When a Si dangling bond (backed by three Si, a centre of the Pb family) near the interface of Si(110)/SiO2 interface (0.8 Å into the Si from interface 2, total charge 0, reaction: Si• + H2 → Si-H + H) is calculated with HISS + transition-state theory with a kT/h prefactor (remark: one path at one site in one model; the released atom ends up bonded, not free; the same calculation in HSE06 missed its lab check), the log10 of the ZPE-corrected forward rate constant in s⁻¹ at 125 °C is -0.9, the log10 of the ZPE-corrected forward rate constant in s⁻¹ at 400 °C is 5.0, the log10 of the ZPE-corrected reverse rate constant in s⁻¹ at 125 °C is 9.1 and the log10 of the ZPE-corrected reverse rate constant in s⁻¹ at 400 °C is 10.9.
When a •N≡Si2Ga center near the Si3N4 interface with polar GaN surfaces (1.5 Å into the amorphous Si3N4 from interface 1, the Ga face, (0001), of GaN against Si3N4, total charge 0, reaction: N-H + H′2 → N-H′ + HH′) is calculated with RPBE + transition-state theory with a kT/h prefactor (remark: one path at one site in one model; not checked against measurements), the log10 of the ZPE-corrected forward rate constant in s⁻¹ at 125 °C is -3.6, the log10 of the ZPE-corrected forward rate constant in s⁻¹ at 400 °C is 3.4, the log10 of the ZPE-corrected reverse rate constant in s⁻¹ at 125 °C is -3.6 and the log10 of the ZPE-corrected reverse rate constant in s⁻¹ at 400 °C is 3.4.
When regular silicon-silicon bond near the interface of Si4O5N2 on Si(001) (1.0 Å into the Si from interface 1, total charge 0, reaction: Si-Si + H2O → Si-OH + H-Si) is calculated with HISS + transition-state theory with a kT/h prefactor (remark: one path at one site in one model; not checked against measurements), the log10 of the ZPE-corrected forward rate constant in s⁻¹ at 125 °C is -14.3, the log10 of the ZPE-corrected forward rate constant in s⁻¹ at 400 °C is -2.9, the log10 of the ZPE-corrected reverse rate constant in s⁻¹ at 125 °C is -12.4 and the log10 of the ZPE-corrected reverse rate constant in s⁻¹ at 400 °C is -1.8.
When a Si dangling bond with threefold C back-bonding near the nitrided SiO2/4H-SiC interfaces on the polar c-plane faces (0.7 Å into the 4H-SiC from interface 1, the Si face, (0001), of 4H-SiC against nitrided SiO2, total charge 0, reaction: Si-H + H2O → Si-OH + H2) is calculated with HISS + transition-state theory with a kT/h prefactor (remark: one path at one site in one model; not checked against measurements), the log10 of the ZPE-corrected forward rate constant in s⁻¹ at 125 °C is -5.1, the log10 of the ZPE-corrected forward rate constant in s⁻¹ at 400 °C is 2.5, the log10 of the ZPE-corrected reverse rate constant in s⁻¹ at 125 °C is -23.4 and the log10 of the ZPE-corrected reverse rate constant in s⁻¹ at 400 °C is -8.3.
When V_O near the a-Al2O3/β-Ga2O3(-201) interface (6.0 Å into the β-Ga2O3 from interface 1, total charge +1, reaction: H in the O vacancy → the vacancy + H on a nearby anion) is calculated with HISS + transition-state theory with a kT/h prefactor (remark: one path at one site in one model; not checked against measurements), the log10 of the ZPE-corrected forward rate constant in s⁻¹ at 125 °C is -12.9, the log10 of the ZPE-corrected forward rate constant in s⁻¹ at 400 °C is -2.1, the log10 of the ZPE-corrected reverse rate constant in s⁻¹ at 125 °C is 5.0 and the log10 of the ZPE-corrected reverse rate constant in s⁻¹ at 400 °C is 8.5.
When a Ge dangling bond (backed by two Si and one Ge) near the interface of SiO2 on relaxed Si0.25Ge0.75(001) (0.9 Å into the Si0.25Ge0.75 from interface 1, total charge +1, reaction: Ge-H + H on an anion → bare Ge + H2) is calculated with HSE06 + transition-state theory with a kT/h prefactor (remark: one path at one site in one model; the reactants have a lower arrangement; this method missed its lab check), the log10 of the ZPE-corrected forward rate constant in s⁻¹ at 125 °C is 10.5 and the log10 of the ZPE-corrected forward rate constant in s⁻¹ at 400 °C is 11.7.
We ran r2SCAN+rVV10 + transition-state theory with a kT/h prefactor on a regular Al-O bond near the interface of Al2O3 on As-terminated In0.5Ga0.5As(001) (1.0 Å into the amorphous Al2O3 from interface 1, the upper As-terminated (001) face of In0.5Ga0.5As against Al2O3, total charge 0, reaction: Al-O + H2O → Al-OH + H-O) (remark: one path at one site in one model; the bonds that change differ from those named; the reactants have a lower arrangement; not checked against measurements) and found that its log10 of the ZPE-corrected forward rate constant in s⁻¹ at 125 °C is 1.9 and its log10 of the ZPE-corrected forward rate constant in s⁻¹ at 400 °C is 6.6.
When an O vacancy near the interface of monoclinic HfO2(001) on amorphous SiO2 (0.7 Å into the monoclinic HfO2 from interface 1, total charge +1, reaction: H in the O vacancy → the vacancy + H on a nearby anion) is calculated with HISS + transition-state theory with a kT/h prefactor (remark: one path at one site in one model; not checked against measurements), the log10 of the ZPE-corrected forward rate constant in s⁻¹ at 125 °C is -33.6 and the log10 of the ZPE-corrected forward rate constant in s⁻¹ at 400 °C is -14.4.
We ran RPBE + transition-state theory with a kT/h prefactor on normal Zn-O bond near the interface of a-Al2O3 on a-InGa3Zn2O8 (1.6 Å into the amorphous InGa3Zn2O8 from interface 1, total charge 0, reaction: Zn-O + H2O → Zn-OH + H-O) (remark: one path at one site in one model; the bonds that change differ from those named; not checked against measurements) and found that its log10 of the ZPE-corrected forward rate constant in s⁻¹ at 125 °C is 5.4, its log10 of the ZPE-corrected forward rate constant in s⁻¹ at 400 °C is 8.7, its log10 of the ZPE-corrected reverse rate constant in s⁻¹ at 125 °C is 8.7 and its log10 of the ZPE-corrected reverse rate constant in s⁻¹ at 400 °C is 10.7.
We ran r2SCAN + transition-state theory with a kT/h prefactor on an O vacancy near the interface of amorphous SiO2 on amorphous InGaZnO4 (1.2 Å into the amorphous InGaZnO4 from interface 2, total charge +1, reaction: H in the O vacancy → the vacancy + H on a nearby anion) (remark: one path at one site in one model; not checked against measurements) and found that its log10 of the ZPE-corrected forward rate constant in s⁻¹ at 125 °C is 0.9 and its log10 of the ZPE-corrected forward rate constant in s⁻¹ at 400 °C is 6.1.
We ran LC-ωPBE + transition-state theory with a kT/h prefactor on threefold-coordinated Si atom bonded to two N and one O, close to the Si2N2O/Si(001) interface (3.4 Å into the amorphous Si2N2O from interface 2, total charge 0, reaction: Si• + H2 → Si-H + H) (remark: one path at one site in one model; the released atom ends up bonded, not free; an end point may not be fully relaxed; not checked against measurements) and found that its log10 of the ZPE-corrected forward rate constant in s⁻¹ at 125 °C is 3.7 and its log10 of the ZPE-corrected forward rate constant in s⁻¹ at 400 °C is 7.7.
When near-interface regular oxygen atom, a-Al2O3 on a-InGaZnO4 (1.4 Å into the amorphous Al2O3 from interface 2, total charge +1, reaction: among the atoms of O-H, a step that breaks In-O, In-O, In-O, Zn-O, O-Al, O-H, Al-O and Al-O and forms In-O, In-O, In-O, O-Al, O-Al and O-H) is calculated with r2SCAN + transition-state theory with a kT/h prefactor (remark: one path at one site in one model; a more direct path may be much lower; may include a change elsewhere in the stack; an end point may not be fully relaxed; not checked against measurements), the log10 of the ZPE-corrected forward rate constant in s⁻¹ at 125 °C is -9.3 and the log10 of the ZPE-corrected forward rate constant in s⁻¹ at 400 °C is 0.0.
We ran r2SCAN + transition-state theory with a kT/h prefactor on an O vacancy near the interface of Hf0.5Zr0.5O2/SiO2 on the Si(001) substrate (0.1 Å into the amorphous Hf0.5Zr0.5O2 from interface 2, the first interface of SiO2 with Hf0.5Zr0.5O2, total charge +1, reaction: H in the O vacancy → the vacancy + H on a nearby anion) (remark: one path at one site in one model; not checked against measurements) and found that its log10 of the ZPE-corrected forward rate constant in s⁻¹ at 125 °C is -10.3 and its log10 of the ZPE-corrected forward rate constant in s⁻¹ at 400 °C is -0.6.
When normal Zn-O bond near the interface of a-Al2O3 on a-InGaZn4O7 (0.2 Å into the amorphous Al2O3 from interface 1, total charge 0, reaction: Zn-O + H2O → Zn-OH + H-O) is calculated with HSE06 + transition-state theory with a kT/h prefactor (remark: one path at one site in one model; not checked against measurements), the log10 of the ZPE-corrected forward rate constant in s⁻¹ at 125 °C is -5.2, the log10 of the ZPE-corrected forward rate constant in s⁻¹ at 400 °C is 2.5, the log10 of the ZPE-corrected reverse rate constant in s⁻¹ at 125 °C is -2.9 and the log10 of the ZPE-corrected reverse rate constant in s⁻¹ at 400 °C is 3.8.
When Si_2O≡Si dangling bond near the Si(001)/Al2O3 interface (0.6 Å into the Si from interface 2, the lower (001) face of Si against Al2O3, total charge 0, reaction: Si-H → bare Si + H in a nearby bond) is calculated with HISS + transition-state theory with a kT/h prefactor (remark: one path at one site in one model; the same calculation in HSE06 missed its lab check), the log10 of the ZPE-corrected forward rate constant in s⁻¹ at 125 °C is -23.8, the log10 of the ZPE-corrected forward rate constant in s⁻¹ at 400 °C is -8.6, the log10 of the ZPE-corrected reverse rate constant in s⁻¹ at 125 °C is 4.3 and the log10 of the ZPE-corrected reverse rate constant in s⁻¹ at 400 °C is 8.1.
When a Ge dangling bond back-bonded to three Ge atoms near the GeO2/Ge(001) interface (1.5 Å into the Ge from interface 2, total charge 0, reaction: Ge-H → H in one of that atom's back bonds) is calculated with RPBE + transition-state theory with a kT/h prefactor (remark: one path at one site in one model; not checked against measurements), the log10 of the ZPE-corrected forward rate constant in s⁻¹ at 125 °C is 2.5, the log10 of the ZPE-corrected forward rate constant in s⁻¹ at 400 °C is 7.0, the log10 of the ZPE-corrected reverse rate constant in s⁻¹ at 125 °C is 9.1 and the log10 of the ZPE-corrected reverse rate constant in s⁻¹ at 400 °C is 10.9.
When normal Hf-O bond near the interface of a-HfO2 on a-InGa3Zn2O8 (1.6 Å into the amorphous HfO2 from interface 2, total charge 0, reaction: Hf-O + H2 → Hf-H + H-O) is calculated with RPBE + transition-state theory with a kT/h prefactor (remark: one path at one site in one model; not checked against measurements), the log10 of the ZPE-corrected forward rate constant in s⁻¹ at 125 °C is 2.3, the log10 of the ZPE-corrected forward rate constant in s⁻¹ at 400 °C is 6.9, the log10 of the ZPE-corrected reverse rate constant in s⁻¹ at 125 °C is 10.6 and the log10 of the ZPE-corrected reverse rate constant in s⁻¹ at 400 °C is 11.8.
When normal Hf-O bond near the interface of a-HfO2 on a-In2O3 (2.0 Å into the amorphous HfO2 from interface 1, total charge 0, reaction: Hf-O + H2 → Hf-H + H-O) is calculated with HSE06 + transition-state theory with a kT/h prefactor (remark: one path at one site in one model; may include a change elsewhere in the stack; not checked against measurements), the log10 of the ZPE-corrected forward rate constant in s⁻¹ at 125 °C is 2.8, the log10 of the ZPE-corrected forward rate constant in s⁻¹ at 400 °C is 7.2, the log10 of the ZPE-corrected reverse rate constant in s⁻¹ at 125 °C is 7.1 and the log10 of the ZPE-corrected reverse rate constant in s⁻¹ at 400 °C is 9.7.
When a near-interface Ga dangling bond with three N back-bonds at SiO2 on both polar faces of GaN (0.7 Å into the GaN from interface 1, the Ga face, (0001), of GaN against SiO2, total charge 0, reaction: Ga• + NH3 → Ga-NH2 + H) is calculated with r2SCAN+rVV10 + transition-state theory with a kT/h prefactor (remark: one path at one site in one model; the released atom ends up bonded, not free; not checked against measurements), the log10 of the ZPE-corrected forward rate constant in s⁻¹ at 125 °C is -1.1 and the log10 of the ZPE-corrected forward rate constant in s⁻¹ at 400 °C is 4.9.
We ran RPBE + transition-state theory with a kT/h prefactor on a Si dangling bond (backed by two Si and one Ge, a centre of the Pb family) near the interface of SiO2 on Si0.75Ge0.25(001) with the in-plane lattice parameter of the Si0.75Ge0.25 fixed to that of Si (0.9 Å into the Si0.75Ge0.25 from interface 1, total charge 0, reaction: Si• + H2O → Si-OH + H) (remark: one path at one site in one model; the released atom ends up bonded, not free; not checked against measurements) and found that its log10 of the ZPE-corrected forward rate constant in s⁻¹ at 125 °C is 3.2 and its log10 of the ZPE-corrected forward rate constant in s⁻¹ at 400 °C is 7.4.
We ran r2SCAN + transition-state theory with a kT/h prefactor on missing O atom near the interface of amorphous ZrO2 with amorphous Al2O3 (1.8 Å into the amorphous ZrO2 from interface 1, total charge +1, reaction: H in the O vacancy → the vacancy + H on a nearby anion) (remark: one path at one site in one model; an end point may not be fully relaxed; not checked against measurements) and found that its log10 of the ZPE-corrected forward rate constant in s⁻¹ at 125 °C is -26.7 and its log10 of the ZPE-corrected forward rate constant in s⁻¹ at 400 °C is -10.3.
When a regular Hf-O bond near the interface of HfO2/nitrided SiO2 on Si(001) (1.1 Å into the amorphous SiO2 from interface 2, the first interface of SiO2 with HfO2, total charge 0, reaction: Hf-O + H2 → Hf-H + H-O) is calculated with r2SCAN + transition-state theory with a kT/h prefactor (remark: one path at one site in one model; the bonds that change differ from those named; an end point may not be fully relaxed; not checked against measurements), the log10 of the ZPE-corrected forward rate constant in s⁻¹ at 125 °C is -20.8, the log10 of the ZPE-corrected forward rate constant in s⁻¹ at 400 °C is -6.8, the log10 of the ZPE-corrected reverse rate constant in s⁻¹ at 125 °C is 3.8 and the log10 of the ZPE-corrected reverse rate constant in s⁻¹ at 400 °C is 7.7.
When a silicon dangling bond back-bonded to one silicon and two germanium atoms near the interface of HfO2/SiO2 on Si0.75Ge0.25(001) biaxially strained to match silicon (0.6 Å into the Si0.75Ge0.25 from interface 4, the lower (001) face of Si0.75Ge0.25 against SiO2, total charge 0, reaction: Si-H → bare Si + H on a nearby anion) is calculated with RPBE + transition-state theory with a kT/h prefactor (remark: one path at one site in one model; the same calculation in HSE06 missed its lab check), the log10 of the ZPE-corrected forward rate constant in s⁻¹ at 125 °C is -14.2 and the log10 of the ZPE-corrected forward rate constant in s⁻¹ at 400 °C is -2.9.
We ran r2SCAN+rVV10 + transition-state theory with a kT/h prefactor on a Ge-centred dangling bond with Si₂Ge back-bonds near the SiO2/Si0.5Ge0.5(001) interface with Si0.5Ge0.5 at its own relaxed lattice constant (0.5 Å into the Si0.5Ge0.5 from interface 2, total charge 0, reaction: Ge• + H2 → Ge-H + H) (remark: one path at one site in one model; the released atom ends up bonded, not free; more than one step, with one saddle converged; the same calculation in HSE06 missed its lab check) and found that its log10 of the ZPE-corrected forward rate constant in s⁻¹ at 125 °C is -4.7 and its log10 of the ZPE-corrected forward rate constant in s⁻¹ at 400 °C is 2.8.
We ran HSE06+D3(BJ) + transition-state theory with a kT/h prefactor on an O vacancy near the interface between amorphous HfO2 and monolayer WS2, HfO2 on top (1.1 Å into the amorphous HfO2 from interface 1, total charge +2, reaction: H in the O vacancy + H on a nearby anion → the vacancy + H2) (remark: one path at one site in one model; may include a change elsewhere in the stack; the reactants have a lower arrangement; not checked against measurements) and found that its log10 of the ZPE-corrected forward rate constant in s⁻¹ at 125 °C is -0.4 and its log10 of the ZPE-corrected forward rate constant in s⁻¹ at 400 °C is 5.2.
When an As dangling bond (backed by two Ga and one As) near the interface of Al2O3 on As-terminated GaAs(001) (1.6 Å into the GaAs from interface 2, the lower As-terminated (001) face of GaAs against Al2O3, total charge 0, reaction: As-H → bare As + H in a nearby bond) is calculated with HISS + transition-state theory with a kT/h prefactor (remark: one path at one site in one model; a route with other bond changes is lower; the bonds that change differ from those named; not checked against measurements), the log10 of the ZPE-corrected forward rate constant in s⁻¹ at 125 °C is -4.3, the log10 of the ZPE-corrected forward rate constant in s⁻¹ at 400 °C is 3.0, the log10 of the ZPE-corrected reverse rate constant in s⁻¹ at 125 °C is -10.4 and the log10 of the ZPE-corrected reverse rate constant in s⁻¹ at 400 °C is -0.6.
When near-interface O vacancy in Al2O3/Ge(001) (0.4 Å into the amorphous Al2O3 from interface 1, the upper (001) face of Ge against Al2O3, total charge +1, reaction: H in the O vacancy → the vacancy + H on a nearby anion) is calculated with HSE06 + transition-state theory with a kT/h prefactor (remark: one path at one site in one model; an end point may not be fully relaxed; may include a change elsewhere in the stack; more than one step, with one saddle converged; not checked against measurements), the log10 of the ZPE-corrected forward rate constant in s⁻¹ at 125 °C is -5.9 and the log10 of the ZPE-corrected forward rate constant in s⁻¹ at 400 °C is 2.0.
We ran RPBE + transition-state theory with a kT/h prefactor on an O dangling bond (backed by two Hf) near the interface of amorphous HfO2 on monolayer WSe2 (1.2 Å into the amorphous HfO2 from interface 2, total charge 0, reaction: O-H → bare O + H on a nearby anion) (remark: one path at one site in one model; not checked against measurements) and found that its log10 of the ZPE-corrected forward rate constant in s⁻¹ at 125 °C is 9.4 and its log10 of the ZPE-corrected forward rate constant in s⁻¹ at 400 °C is 11.1.
We ran r2SCAN + transition-state theory with a kT/h prefactor on an O vacancy near the interface of amorphous HfO2 on amorphous Al2O3 (0.9 Å into the amorphous HfO2 from interface 1, total charge 0, reaction: among the atoms of the O vacancy + H2, a step that breaks Hf-H, Hf-H and Al-H and forms Hf-H, Hf-H and Al-H) (remark: one path at one site in one model; a more direct path may be much lower; not checked against measurements) and found that its log10 of the ZPE-corrected forward rate constant in s⁻¹ at 125 °C is -10.4, its log10 of the ZPE-corrected forward rate constant in s⁻¹ at 400 °C is -0.7, its log10 of the ZPE-corrected reverse rate constant in s⁻¹ at 125 °C is -10.4 and its log10 of the ZPE-corrected reverse rate constant in s⁻¹ at 400 °C is -0.7.
We ran r2SCAN + transition-state theory with a kT/h prefactor on an N vacancy near the interface of Si3N4 on the polar faces of Al0.25Ga0.75N (1.4 Å into the Al0.25Ga0.75N from interface 1, the metal face, (0001), of Al0.25Ga0.75N against Si3N4, total charge +2, reaction: H in the N vacancy → the vacancy + H on a nearby anion) (remark: one path at one site in one model; not checked against measurements) and found that its log10 of the ZPE-corrected forward rate constant in s⁻¹ at 125 °C is -15.5 and its log10 of the ZPE-corrected forward rate constant in s⁻¹ at 400 °C is -3.7.
When near-interface regular oxygen atom, a-HfO2 on a-InGaZn4O7 (0.1 Å into the amorphous InGaZn4O7 from interface 2, total charge +1, reaction: O-H → H on another O, sought towards the channel's middle) is calculated with r2SCAN + transition-state theory with a kT/h prefactor (remark: one path at one site in one model; not checked against measurements), the log10 of the ZPE-corrected forward rate constant in s⁻¹ at 125 °C is 7.6, the log10 of the ZPE-corrected forward rate constant in s⁻¹ at 400 °C is 10.0, the log10 of the ZPE-corrected reverse rate constant in s⁻¹ at 125 °C is 7.7 and the log10 of the ZPE-corrected reverse rate constant in s⁻¹ at 400 °C is 10.0.
We ran HISS + transition-state theory with a kT/h prefactor on near-interface regular oxygen atom, a-HfO2 on a-In3GaZn2O8 (0.7 Å into the amorphous In3GaZn2O8 from interface 2, total charge +1, reaction: O-H → H on another O, sought towards the channel's middle) (remark: one path at one site in one model; not checked against measurements) and found that its log10 of the ZPE-corrected forward rate constant in s⁻¹ at 125 °C is 10.2 and its log10 of the ZPE-corrected forward rate constant in s⁻¹ at 400 °C is 11.5.